Calculated properties

PdAlCrO6 (space group P42nm) by DFT (r2SCAN) → number of electrons in occupied 4d states per Pd atom 7.8, centre of gravity of the occupied Pd 4d states with respect to the top of the valence band -4.14 eV, number of electrons in occupied 3p states per Al atom 0.6, centre of gravity of the occupied Al 3p states with respect to the top of the valence band -4.71 eV, number of electrons in occupied 3d states per Cr atom 3.9, centre of gravity of the occupied Cr 3d states with respect to the top of the valence band -3.55 eV
Y₂CoAuC (space group P4/mmm, #123) by DFT (r2SCAN) → number of electrons in occupied 4d states per Y atom 2.1, centre of gravity of the occupied Y 4d states with respect to the Fermi energy -2.73 eV, number of electrons in occupied 3d states per Co atom 7.7, centre of gravity of the occupied Co 3d states with respect to the Fermi energy -2.37 eV, number of electrons in occupied 5d states per Au atom 9.6, centre of gravity of the occupied Au 5d states with respect to the Fermi energy -5.03 eV
NiGeAs (space group Pmn21) by DFT (r2SCAN) → number of electrons in occupied 4s states per As atom 1.7, centre of gravity of the occupied As 4s states with respect to the Fermi energy -11.22 eV, number of electrons in occupied 4p states per As atom 3.5, centre of gravity of the occupied As 4p states with respect to the Fermi energy -3.79 eV
Mg3CuAu2 (space group Cmmm) by DFT (r2SCAN) → number of electrons in occupied 3d states per Cu atom 9.9, centre of gravity of the occupied Cu 3d states with respect to the Fermi energy -3.00 eV, number of electrons in occupied 5d states per Au atom 9.8, centre of gravity of the occupied Au 5d states with respect to the Fermi energy -5.19 eV
Ti4CuN2 (space group Cmcm) by DFT (r2SCAN) → number of electrons in occupied 3d states per Ti atom 2.8, centre of gravity of the occupied Ti 3d states with respect to the Fermi energy -2.28 eV, number of electrons in occupied 3d states per Cu atom 9.6, centre of gravity of the occupied Cu 3d states with respect to the Fermi energy -3.68 eV, number of electrons in occupied 2p states per N atom 4.2, centre of gravity of the occupied N 2p states with respect to the Fermi energy -5.17 eV
CuAlCOCl4 (space group P-1) by r2SCAN+rVV10 → number of electrons in occupied 2p states per O atom 4.3, centre of gravity of the occupied O 2p states with respect to the top of the valence band -6.28 eV, number of electrons in occupied 3p states per Cl atom 5.5, centre of gravity of the occupied Cl 3p states with respect to the top of the valence band -2.85 eV
Ca₈Ga₂Sn (space group C2/m, #12) by DFT (r2SCAN) → number of electrons in occupied 5p states per Sn atom 4.4, centre of gravity of the occupied Sn 5p states with respect to the Fermi energy -1.97 eV
FeCr4F12 (space group Immm) by r2SCAN+U → number of electrons in occupied 3d states per Fe atom 6.1, centre of gravity of the occupied Fe 3d states with respect to the Fermi energy -5.72 eV, number of electrons in occupied 3d states per Cr atom 4.0, centre of gravity of the occupied Cr 3d states with respect to the Fermi energy -3.66 eV, number of electrons in occupied 2p states per F atom 5.7, centre of gravity of the occupied F 2p states with respect to the Fermi energy -6.89 eV
NiPd₅Ga₂ (space group Pbam, #55) by DFT (r2SCAN) → number of electrons in occupied 4p states per Ga atom 2.0, centre of gravity of the occupied Ga 4p states with respect to the Fermi energy -4.04 eV
Tb₇IrBr₁₂ (space group R3̄, #148) by r2SCAN+rVV10 → number of electrons in occupied 5d states per Tb atom 1.8, centre of gravity of the occupied Tb 5d states with respect to the top of the valence band -3.37 eV, number of electrons in occupied 5d states per Ir atom 7.7, centre of gravity of the occupied Ir 5d states with respect to the top of the valence band -3.08 eV, number of electrons in occupied 4p states per Br atom 5.4, centre of gravity of the occupied Br 4p states with respect to the top of the valence band -5.39 eV
Na2Cd(SO4)2·4H2O (space group P21/c) by DFT (r2SCAN) → number of electrons in occupied 4d states per Cd atom 10, centre of gravity of the occupied Cd 4d states with respect to the top of the valence band -5.77 eV, number of electrons in occupied 1s states per H atom 0.4, centre of gravity of the occupied H 1s states with respect to the top of the valence band -6.93 eV, number of electrons in occupied 3p states per S atom 1.2, centre of gravity of the occupied S 3p states with respect to the top of the valence band -5.68 eV
C24H28LiN8PrS4 (space group I-4) by r2SCAN+rVV10 → number of electrons in occupied 5d states per Pr atom 1.5, centre of gravity of the occupied Pr 5d states with respect to the top of the valence band -2.01 eV, number of electrons in occupied 2p states per C atom 2.7, centre of gravity of the occupied C 2p states with respect to the top of the valence band -5.37 eV, number of electrons in occupied 2p states per N atom 3.6, centre of gravity of the occupied N 2p states with respect to the top of the valence band -4.31 eV
α′-Ca(BH₄)₂ by DFT (r2SCAN) → number of electrons in occupied 2p states per B atom 2.9, centre of gravity of the occupied B 2p states with respect to the top of the valence band -0.95 eV, number of electrons in occupied 1s states per H atom 1.0, centre of gravity of the occupied H 1s states with respect to the top of the valence band -2.30 eV
YFe₂Al₉ (space group I4₁/amd, #141) by DFT (r2SCAN) → number of electrons in occupied 4d states per Y atom 2.1, centre of gravity of the occupied Y 4d states with respect to the Fermi energy -2.51 eV, number of electrons in occupied 3d states per Fe atom 7.1, centre of gravity of the occupied Fe 3d states with respect to the Fermi energy -1.80 eV, number of electrons in occupied 3p states per Al atom 2.2, centre of gravity of the occupied Al 3p states with respect to the Fermi energy -4.19 eV
monoclinic ReO2 (space group P21/c) by DFT (r2SCAN) → number of electrons in occupied 5d states per Re atom 4.7, centre of gravity of the occupied Re 5d states with respect to the Fermi energy -4.90 eV, number of electrons in occupied 2p states per O atom 4.9, centre of gravity of the occupied O 2p states with respect to the Fermi energy -6.42 eV
ScZrCoRu (space group P4mm, #99) by DFT (r2SCAN) → number of electrons in occupied 3d states per Sc atom 1.8, centre of gravity of the occupied Sc 3d states with respect to the Fermi energy -2.02 eV, number of electrons in occupied 4d states per Zr atom 3.1, centre of gravity of the occupied Zr 4d states with respect to the Fermi energy -2.56 eV, number of electrons in occupied 3d states per Co atom 7.8, centre of gravity of the occupied Co 3d states with respect to the Fermi energy -2.04 eV
Y₄InSnO (space group Cmcm, #63) by DFT (r2SCAN) → number of electrons in occupied 4d states per Y atom 1.8, centre of gravity of the occupied Y 4d states with respect to the Fermi energy -2.30 eV, number of electrons in occupied 5s states per In atom 1.2, centre of gravity of the occupied In 5s states with respect to the Fermi energy -5.79 eV, number of electrons in occupied 5p states per In atom 2.7, centre of gravity of the occupied In 5p states with respect to the Fermi energy -1.55 eV
Y₆Mg₅Bi (space group Immm, #71) by DFT (r2SCAN) → number of electrons in occupied 4d states per Y atom 2.4, centre of gravity of the occupied Y 4d states with respect to the Fermi energy -1.26 eV, number of electrons in occupied 6s states per Bi atom 1.6, centre of gravity of the occupied Bi 6s states with respect to the Fermi energy -11.51 eV, number of electrons in occupied 6p states per Bi atom 3.9, centre of gravity of the occupied Bi 6p states with respect to the Fermi energy -3.17 eV
ScMgCu₄In₂ (space group P4/mmm, #123) by DFT (r2SCAN) → number of electrons in occupied 3d states per Sc atom 2.0, centre of gravity of the occupied Sc 3d states with respect to the Fermi energy -2.16 eV, number of electrons in occupied 3d states per Cu atom 9.8, centre of gravity of the occupied Cu 3d states with respect to the Fermi energy -3.40 eV, number of electrons in occupied 5s states per In atom 1.3, centre of gravity of the occupied In 5s states with respect to the Fermi energy -6.46 eV
Ca₂PtAu (space group P2₁/m, #11) by DFT (r2SCAN) → number of electrons in occupied 5d states per Pt atom 9.5, centre of gravity of the occupied Pt 5d states with respect to the Fermi energy -2.69 eV, number of electrons in occupied 5d states per Au atom 9.8, centre of gravity of the occupied Au 5d states with respect to the Fermi energy -4.92 eV
YCuGeTe3 (space group Pnma) by r2SCAN+rVV10 → number of electrons in occupied 5s states per Te atom 1.8, centre of gravity of the occupied Te 5s states with respect to the top of the valence band -11.06 eV, number of electrons in occupied 5p states per Te atom 4.4, centre of gravity of the occupied Te 5p states with respect to the top of the valence band -2.60 eV
Ag₃In₈Ga (space group Pm3̄m, #221) by DFT (r2SCAN) → number of electrons in occupied 4d states per Ag atom 9.7, centre of gravity of the occupied Ag 4d states with respect to the Fermi energy -5.61 eV, number of electrons in occupied 5s states per In atom 1.2, centre of gravity of the occupied In 5s states with respect to the Fermi energy -5.24 eV, number of electrons in occupied 5p states per In atom 1.9, centre of gravity of the occupied In 5p states with respect to the Fermi energy -3.31 eV
InZrS₂ (space group P3m1, #156) by r2SCAN+rVV10 → number of electrons in occupied 5s states per In atom 1.5, centre of gravity of the occupied In 5s states with respect to the Fermi energy -4.28 eV, number of electrons in occupied 5p states per In atom 1.3, number of electrons in occupied 4d states per Zr atom 2.8, number of electrons in occupied 3p states per S atom 4.6, centre of gravity of the occupied S 3p states with respect to the Fermi energy -4.06 eV
CaMoSbO₆ (space group C2/c, #15) by r2SCAN+U → number of electrons in occupied 2p states per O atom 5.0, centre of gravity of the occupied O 2p states with respect to the top of the valence band -3.45 eV